First-principles data

| formula | symmetry | case | theory | result |
|---|---|---|---|---|
| MgCdSTe | Pmm2, orthorhombic | ε$_{biax}$ = -4.5% in the (001) plane | PBEsol | E(ε) − E(0) 17.01 meV atom⁻¹; direction-averaged in-plane stress σ$_{ip}$ (positive for tension) -2.208 GPa |
| M'-LuTaO$_{4}$ | P2/c, monoclinic | - | PBEsol | speed of sound (shear waves, polycrystal) 2.683 km s⁻¹; Debye temperature from elastic constants 391.7 K |